DFT results

## ZrTiSn2 in Pmn21, Pb substituting for Sn (10-fold site), 1 in 16
r²SCAN results
lattice constant a: 4.244 Å
lattice constant b: 7.280 Å
lattice constant c: 5.622 Å
mean distance from the doped site to its 10 nearest neighbours: 3.061 Å
change in volume per atom: 0.477 %

## CuInPI in I212121, Zn substituting for Cu, 1 in 8
GGA-PBE results
lattice constant a: 5.874 Å
lattice constant b: 6.130 Å
lattice constant c: 12.63 Å
mean distance from the doped site to its 2 nearest neighbours: 2.343 Å
change in volume per atom: 1.121 %

## CdMgTe3Zn in P3m1, Ga at the Zn position, 1 in every 4 substituted
r²SCAN results
lattice constant a: 4.545 Å
lattice constant c: 11.07 Å
mean distance from the doped site to its 4 nearest neighbours: 2.821 Å
change in volume per atom: 1.591 %

## Ge2SbScTe5 in P3m1, Cl at the Te position (next to 3 Ge and 3 Sb), 1 in every 20 substituted
rev-vdW-DF2 results
lattice constant a: 4.187 Å
lattice constant c: 17.21 Å
mean distance from the doped site to its 6 nearest neighbours: 3.130 Å
change in volume per atom: -0.356 %

## O4TaTi in Cmmm
GGA-PBEsol results
lattice constant a: 6.619 Å
lattice constant b: 6.748 Å
lattice constant c: 2.984 Å

## ordered WS0.5Se1.5 in Pmn2_1
r2SCAN+D3(BJ) results
lattice constant a: 3.266 Å
lattice constant b: 5.653 Å
lattice constant c: 12.94 Å
density: 8.852 g/cm³
mean distance to the nearest neighbour: 2.467 Å
mean spacing of the layers: 6.468 Å

## Cd2HgZnSe4 in P1
GGA-PBE results
lattice constant a: 4.299 Å
lattice constant b: 7.462 Å
lattice constant c: 7.475 Å

## Pd8PI in P-4
GGA-PBE results
lattice constant a: 5.303 Å
lattice constant c: 5.889 Å
density: 10.12 g/cm³
mean distance to the nearest neighbour: 2.409 Å
mean distance from P to its 8 nearest neighbours: 2.386 Å

## CoCs2F6Na in R-3m
GGA-PBEsol results
lattice constant a: 6.215 Å
lattice constant c: 30.14 Å
density: 4.562 g/cm³
mean distance to the nearest neighbour: 2.199 Å
mean distance from Na to its 6 nearest neighbours: 2.294 Å
experiment: a = 6.24, c = 30.3 Å (12L elpasolite, Cs2NaCrF6 type)

## Al2Mg in Cmcm
GGA-PBE results
lattice constant a: 4.192 Å
lattice constant b: 12.61 Å
lattice constant c: 4.166 Å

## ScZnAlO4 in R3m, In substituting for Sc, 1 in 4
LDA results
lattice constant a: 3.199 Å
lattice constant c: 25.16 Å
mean distance from the doped site to its 6 nearest neighbours: 2.158 Å
change in volume per atom: 1.160 %

## Mo3NaSe3 in P6_3/m
r²SCAN results
lattice constant a: 8.779 Å
lattice constant c: 4.487 Å
experiment: a = 8.655, c = 4.485 Å (Tl2Mo6Se6 type, single crystal, X-ray diffraction)

## CoIr, (001) slab, ≈9-Å-thick layer, film plane {311} in the underlying cubic frame
GGA-PBEsol results
lattice constant a: 2.634 Å
lattice constant b: 8.591 Å
mean distance to the nearest neighbour: 2.480 Å
height between the outermost atoms: 7.239 Å

## As3Li4PZn4 in P-43m
GGA-PBEsol results
lattice constant a: 5.826 Å

## Li6Pb2Pt in P-62m
GGA-PBEsol results
lattice constant a: 7.767 Å
lattice constant c: 3.136 Å

## CHf in I4/mmm, P at the C position, doped at 1 in 16, biaxially strained by -0.8% in the (001) plane
GGA-PBE results
lattice constant a: 3.260 Å
lattice constant c: 4.722 Å
mean distance from the doped site to its 6 nearest neighbours: 2.439 Å
change in volume per atom: 1.274 %

## Cr3Si in Pm-3n
GGA-PBE results
lattice constant a: 4.513 Å
experiment: a = 4.558 Å (cubic)

## wurtzite FLi, O at the F position, 1 in every 18 substituted
GGA-PBEsol results
lattice constant a: 3.127 Å
lattice constant c: 4.737 Å
mean distance from the doped site to its 4 nearest neighbours: 1.949 Å
change in volume per atom: 0.494 %

## Al2InN5Sc2 in R-3m, Zr at the Sc position, 25% Zr substitution
GGA-PBEsol results
lattice constant a: 3.084 Å
lattice constant c: 37.89 Å
mean distance from the doped site to its 6 nearest neighbours: 2.269 Å
change in volume per atom: 0.847 %

## GaAlAs2 in Pmn21, S substituting for As (next to 3 Al and 1 Ga), 1 in 16
r²SCAN results
lattice constant a: 4.009 Å
lattice constant b: 8.039 Å
lattice constant c: 5.664 Å
mean distance from the doped site to its 4 nearest neighbours: 2.466 Å
change in volume per atom: -0.025 %

## Mo2NbS8W in Pmm2, P at the S position (site 4 of 4), 1 in every 16 substituted
PBE+D3(BJ) results
lattice constant a: 3.190 Å
lattice constant b: 11.88 Å
lattice constant c: 5.537 Å
mean distance from the doped site to its 3 nearest neighbours: 2.433 Å
change in volume per atom: -0.418 %

## BrCl2CsPb in P4/mmm
GGA-PBEsol results
lattice constant a: 5.614 Å
lattice constant c: 5.891 Å
density: 4.390 g/cm³
mean distance to the nearest neighbour: 3.067 Å
mean distance from Cl to its 2 nearest neighbours: 2.807 Å

## AsGa3Sb2 in P3m1
GGA-PBEsol results
lattice constant a: 4.228 Å
lattice constant c: 10.35 Å
density: 5.466 g/cm³
mean distance to the nearest neighbour: 2.553 Å
shortest distance between two atoms: 2.467 Å

## GeSeSn2Te2 in Cm, I at the Te position (site 2 of 4), 12.5% I substitution
GGA-PBE results
lattice constant a: 23.39 Å
lattice constant b: 4.354 Å
lattice constant c: 7.470 Å
mean distance from the doped site to its 3 nearest neighbours: 3.202 Å
change in volume per atom: 1.167 %

## InN, Si at the N position, 1 in every 18 substituted
r²SCAN results
lattice constant a: 3.578 Å
lattice constant c: 5.837 Å
mean distance from the doped site to its 4 nearest neighbours: 2.474 Å
change in volume per atom: 3.456 %

## ordered Sn0.0625Ge0.0625Si0.875 in P-42m
GGA-PBEsol results
lattice constant a: 5.526 Å
lattice constant c: 11.01 Å

## AgCuIn4 in Cmme
GGA-PBEsol results
lattice constant a: 5.392 Å
lattice constant b: 9.441 Å
lattice constant c: 9.630 Å
density: 8.546 g/cm³
mean distance to the nearest neighbour: 2.786 Å
shortest distance between two atoms: 2.696 Å

## Ga2In2Sr in Imm2
GGA-PBE results
lattice constant a: 4.582 Å
lattice constant b: 4.890 Å
lattice constant c: 11.60 Å
density: 5.835 g/cm³
mean distance to the nearest neighbour: 2.886 Å
shortest distance between two atoms: 2.684 Å

## filled skutterudite Fe4LaSb12, Si at the Sb position, 4.17% Si substitution
GGA-PBE results
lattice constant a: 9.155 Å
mean distance from the doped site to its 2 nearest neighbours: 2.344 Å
change in volume per atom: -1.120 %

## Bi2GeTe4, P at the Te position (next to 3 Bi) in a sheet, 1 in every 16 substituted
GGA-PBE results
lattice constant a: 4.297 Å
height between the outermost atoms: 11.42 Å
mean distance from the doped site to its 3 nearest neighbours: 2.729 Å
change in area per atom: -1.795 %

## ordered Hf0.25Zr0.75O2 in Amm2
GGA-PBEsol results
lattice constant a: 3.580 Å
lattice constant b: 7.158 Å
lattice constant c: 10.34 Å

## CsCl-type CoFe
GGA-PBE results
lattice constant a: 2.845 Å
density: 8.277 g/cm³
mean distance to the nearest neighbour: 2.464 Å
shortest distance between two atoms: 2.464 Å
experiment: a = 2.86 Å (wairauite), density 8.23 g/cm³ (wairauite, calculated from X-ray cell)